Simulation summary

According to PBE, the (11-20) surface of RbCd4As3 [R-3m] (8.9 Å film) has an electron affinity of 3.67 eV.
According to r²SCAN, ordered CdS0.75Te0.25 [R-3m] has a lattice constant a of 3.954 Å, a lattice constant c of 39.22 Å, a density of 6.319 g/cm³, a mean distance to the nearest neighbour of 2.775 Å and a shortest distance between two atoms of 2.742 Å.
At the B3LYP level, Hf2SrBaO6 [P4/mmm] shows a calculated band gap of 5.52 eV.
According to r2SCAN+rVV10, a neutral Se vacancy (site 2 of 4) in TaMoSe4 [Cm] (36-atom cell, from the pure elements) has a formation energy of 2.99 eV.
According to PBE, the (11-20) facet of Al2CO [P-6m2] (8.7 Å film) has an electron affinity of 2.88 eV.
At the PET-OMat-S (machine-learned potential) level, ZrTiSi2 [Pmc21] shows a formation energy of -0.82 eV per atom.
According to r²SCAN, the (10-10) facet of PtSeTe [P-3m1] (10.2 Å film) has a density of states within about 0.2 eV of the Fermi level of 0.251 states/eV per atom.
According to r²SCAN, a neutral Sb vacancy in In3AlP3Sb [R3m] (32-atom cell) has a mean outward shift of the defect site's first shell of neighbours of -0.258 Å and a largest shift of a host atom of 0.524 Å.
According to PBE0@PBE, the (010) facet of monoclinic WZnSr2O6 (8.4 Å film) has a calculated smallest direct gap of 4.895 eV.
According to PBE, the (10-10) surface of Pd2Si [P-62m] (17.0 Å film) has a surface energy of 1.41 J/m².
According to r²SCAN, the (110) facet of B2 YAg (7.6 Å film) has a work function of 3.28 eV.
According to PET-OMAD-S (machine-learned potential), the (110) facet of PbInPtNa [F-43m] (7.3 Å film) has a surface energy of 0.34 J/m².